Crystal; Case; Functional; Remark; ¹⁷O quadrupolar coupling constant C_Q [MHz]; η_Q
low-density amorphous structure of InGaZnO4 at 5.53 grams per cubic centimetre; O atom (bonded to 2 Ga and 1 Zn at 1.82 to 2.01 Å), no defects, quench #7; r²SCAN; "such values missed their lab check; a learned potential made the glass"; 5.75; 0.56